Calculated properties

r2SCAN meta-GGA run on hexagonal close-packed Zr, (11-20) face, 8.0 Å film finished: calculated electronic band gap = 0.0 eV [measured: bulk Zr (hexagonal, P63/mmc): band gap 0 eV (a metal, no gap)]
r2SCAN meta-GGA run on rhombohedral Bi2RuFeO6 (R3), point defect Pt_{Ru}, 1 in 4 (remark: not the ground state) finished: DOS within ~0.4 eV of EF = 0.300 states/eV per atom, spin polarization ratio near the Fermi energy = -92.10 %, net spin magnetic moment per cell = 22 Bohr magnetons, maximum local spin moment = 3.702 Bohr magnetons
HSEsol run on HfZrTiSnS8, 2D form finished: electron affinity = 5.5 eV
HSE06@PBE run on orthorhombic WMoTe4 (Pmma), 2D form, 2 layers finished: valence band maximum below the vacuum level = 4.8 eV
PBE+D3(BJ) run on monoclinic AgSO3F (C2/m), 2D form, 1 layer finished: ⟨dNN⟩ = 1.613 angstrom, z_max − z_min of the atomic positions = 6.730 angstrom, unit-cell parameter a = 6.710 angstrom, unit-cell edge length b = 9.459 angstrom
DFT (PBEsol) run on cubic Fe5Co3 (Im-3m), point defect V_{Co}^0, 32-atom cell finished: mean radial shift ⟨Δr⟩ of the defect's first neighbours (negative if inward) = -0.071 angstrom, maximum change in position of a host atom = 0.071 angstrom
DFT (PBE) run on hexagonal WTiC2 (P-6m2), (11-20) face, 3.6 Å film finished: vacuum work function = 4.2 eV
DFT (PBEsol) run on Pb2SSe (R-3m), neutral Se-on-S antisite, 28-atom cell finished: mean radial shift ⟨Δr⟩ of the defect's first neighbours (negative if inward) = 0.058 angstrom, maximum change in position of a host atom = 0.061 angstrom